DFT results

| compound | space group | system | theory | remark | result |
|---|---|---|---|---|---|
| Si | - | interstitial Ge, net magnetization 1 μB (q = +1), 0 μB (q = 0), metastable geometry for q = +1 | DD-r²SCAN | one charge is never the lowest (negative U); one vibration describes it poorly; from an extrapolated curve; such barriers missed their lab check, and real ones can be far lower | ΔEb for electron capture, q = +1 (classical, from potential energy curves along the configuration coordinate) 0.46 eV; classical activation energy for hole capture at charge 0, from the CC diagram 0.01 eV |
| VSi₂ | P6₂22 | H diffusing interstitially | r2SCAN | not checked against measurements | classical migration barrier in the [001] direction (no zero-point correction) 0.42 eV; [001] migration barrier ΔE_mig including zero-point vibrational energy (ZPVE) 0.38 eV |
| free-standing 2H-MoSe₂ monolayer with Nb at the Mo site | - | - | HSE06 | not checked against measurements | charge-neutral formation energy with respect to bcc niobium and bcc molybdenum -0.47 eV |
| amorphous Si₃N₄, surface groups: 4.3 NH₂/nm² + 4.3 NH/nm² | - | reaction N-H* + Mo(MeCp)(CO)2(NO) → N-Mo(CO)2(NO)* + MeCpH (Mo(MeCp)(CO)2(NO) = dicarbonyl(methylcyclopentadienyl)(nitrosyl)molybdenum) at a full inhibitor layer of acetic acid (bound by AcOH + NH2* → C2H3O2* + NH3; 4.3 per nm²), less one molecule per cell,, A = 1.16 nm², P = 10 Pa | transition-state theory on rev-vdW-DF2//r²SCAN+rVV10 | not checked against measurements; its edge-sharing tetrahedra may be unusually reactive; one patch of a glass that a learned potential made; the slab has a lower form; with estimated vibrations | log₁₀ of the net reaction rate per surface site (s⁻¹) at 150 °C, side reactions ignored -21.9; log₁₀ of the net reaction rate per surface site (s⁻¹) at 250 °C, side reactions ignored -18.2; log₁₀ of the net reaction rate per surface site (s⁻¹) at 350 °C, side reactions ignored -15.6 |
| gas-phase dissociation GeMe3(acac) → GeMe3 + acac | - | acac: acetylacetonato | B2GP-PLYP-D3(BJ)//ωB97X-D3(BJ) | not checked against measurements | BDE at 0 K 3.49 eV |
| ZrCo3B2 | P6/mmm | r2SCAN structure | HSE06 + Boltzmann transport with a constant relaxation time | the same calculation in r2SCAN missed its lab check on Hall coefficients for a constant mean free path; the lattice has imaginary phonons at 295 K in one or more functionals; the mean Hall coefficient's sign depends on the scattering that is assumed; so anisotropic that a polycrystal's value can lie far from the mean | ordinary Hall effect (OHE) coefficient in a weak a-axis magnetic field at 295 K (negative for electrons) 0.538 ×10⁻¹⁰ m³/C; initial slope dρ_H/dB of the ordinary Hall resistivity at 295 K for B ∥ c (negative if electron-like) 0.072 ×10⁻¹⁰ m³/C; orientation-averaged normal Hall coefficient at 295 K (low field, negative for n-type conduction) 0.383 ×10⁻¹⁰ m³/C |
| gas-phase EI fragmentation pathway CoOF + e⁻ → CoO + F⁺ + 2e⁻ | - | - | B2GP-PLYP-D3(BJ)//ωB97X-D3(BJ) | not checked against measurements; spin-contaminated | thermochemical threshold at 0 K 23.06 eV |
| monoclinic (P21/c) Hf0.5Zr0.5O2 with S on 3.12% of the anion sites | - | fully relaxed Hf₁₆Zr₁₆O₆₂S₂ supercell, one special quasi-random structure | HSE06 on r²SCAN+rVV10 geometries | not checked against measurements | highest occupied level relative to that of the polar Pca2_1 phase, aligned at the anions -0.03 eV; conduction band edge relative to that of the polar Pca21 phase, with levels aligned at the anions -0.12 eV |